At the PBEsol+D3(BJ) level, the neutral point defect Csᵢ in Cs₂SeS₂ (Cmc2₁) (pure-element reservoirs, 40-atom supercell) (remark: doubtful: it includes the strain energy of another functional's geometry) shows a formation energy of -0.2 eV. At the PBEsol level, a neutral Te-on-Cr antisite in SnCr2Te4 (I41/amd) (28-atom cell, from the pure elements) shows a formation energy of 0.9 eV. According to r2SCAN, a neutral O vacancy (next to 2 Ni and 1 Te) in NiTeO4 (P-1) (36-atom cell, from the pure elements) has a formation energy of 1.7 eV. At the PBEsol level, the neutral point defect V_{Tl} (5-fold site) in Fr₂Tl₃I₅ (C2/m) (pure-element reservoirs, 30-atom supercell) shows a formation energy of 1.6 eV. According to AM05, the neutral point defect V_{O} (3-fold site) in Cs₂ZrO₃ (Cmcm) (pure-element reservoirs, 36-atom supercell) (remark: doubtful: it includes the strain energy of another functional's geometry) has a formation energy of 5.8 eV. According to PBEsol, the neutral point defect Al_{Ag} (site 1 of 3) in Au₂Ag₅Al (Pbam) (pure-element reservoirs, 32-atom supercell) has a formation energy of -0.3 eV. According to PBEsol, the neutral point defect V_{Fe} in FeCoNi₂ (P3̄m1) (pure-element reservoirs, 36-atom supercell) has a formation energy of 1.7 eV. At the PBEsol level, the neutral point defect Al_{Sb} in Fr₂AlSb₂ (C2/c) (pure-element reservoirs, 30-atom supercell) (remark: doubtful: it relaxed to a cell whose proportions differ from the given one's by over 8%) shows a formation energy of 0.8 eV. At the HSE06 level, the neutral point defect Zn_{Si} (site 2 of 3) in Ru₆ZnSi₅ (C2/m) (pure-element reservoirs, 24-atom supercell) (remark: doubtful: it includes the strain energy of another functional's geometry) shows a formation energy of 1.4 eV. According to PET-OMat-S (machine-learned potential), the neutral point defect V_{Co} (next to 3 Co and 7 Zn) in CaCo₅Zn₇ (C2) (pure-element reservoirs, 26-atom supercell) has a formation energy of 1.1 eV. According to PBEsol, the neutral point defect V_{Si} (next to 2 Si and 2 Te) in a sheet of Si₂Te (24-atom cell, Si-rich growth conditions) has a formation energy of 0.8 eV. At the HSE06 level, the neutral point defect V_{Bi} in YCd₂BiO₆ (R3) (pure-element reservoirs, 40-atom supercell) (remark: doubtful: it includes the strain energy of another functional's geometry) shows a formation energy of 11.4 eV. At the MACE-MPA-0 (machine-learned potential) level, the neutral point defect V_{Sr} (site 5 of 5) in Sr₁₄CaMg (P4/mmm) (pure-element reservoirs, 32-atom supercell) shows a formation energy of 0.9 eV. At the PET-OMat-S (machine-learned potential) level, a neutral Si vacancy (6-fold site) in Sc2Cu2Si3 (P21/m) (28-atom cell, from the pure elements) shows a formation energy of 2.0 eV. At the HSE06 level, a neutral Ge vacancy (site 12 of 14) in Ge7Si (Pm) (64-atom cell, Ge-rich) (remark: doubtful: it includes the strain energy of another functional's geometry) shows a formation energy of 3.0 eV. According to optB86b-vdW, the neutral point defect Al_{Ni} (next to 6 Al and 4 Ni) in CaNi₅Al₇ (Imm2) (pure-element reservoirs, 26-atom supercell) (remark: doubtful: it includes the strain energy of another functional's geometry) has a formation energy of -0.1 eV. According to r2SCAN, the neutral point defect Oᵢ in Sr₂CoZnO₂Se₂ (Cm) (pure-element reservoirs, 32-atom supercell) has a formation energy of -0.6 eV. At the HSE06 level, the neutral point defect V_{Pd} in Zr₂PdSb₃ (P4̄m2) (pure-element reservoirs, 24-atom supercell) (remark: doubtful: it includes the strain energy of another functional's geometry) shows a formation energy of 1.4 eV. According to r2SCAN, the neutral point defect Hg_{Se} (next to 3 Cd and 1 Hg) in PbCd₂Hg₂Se₅ (P1) (pure-element reservoirs, 30-atom supercell) (remark: doubtful: it includes the strain energy of another functional's geometry) has a formation energy of 2.1 eV. At the HSE06 level, a neutral Zr vacancy (14-fold site) in Zr6RhAs2 (P31m) (27-atom cell, from the pure elements) (remark: doubtful: it includes the strain energy of another functional's geometry) shows a formation energy of 2.7 eV. At the r2SCAN level, the neutral point defect Ga_{Si} (site 2 of 3) in Sr₂Pt₃GaSi₄ (P4̄m2) (pure-element reservoirs, 30-atom supercell) shows a formation energy of 0.1 eV. At the r2SCAN level, a neutral In-on-Hf antisite (6-fold site) in Hf4InN3 (P63/mmc) (48-atom cell, from the pure elements) (remark: doubtful) shows a formation energy of 5.2 eV. At the PBEsol level, the neutral point defect Co_{Ni} (14-fold site) in Co₅Ni₂Ge₄ (P3m1) (pure-element reservoirs, 33-atom supercell) shows a formation energy of 0.3 eV. At the MACE-MPA-0 (machine-learned potential) level, the neutral point defect Ni_{Ta} in TaNi₅ (F4̄3m) (24-atom cell, Ni-rich growth conditions) shows a formation energy of 1.7 eV.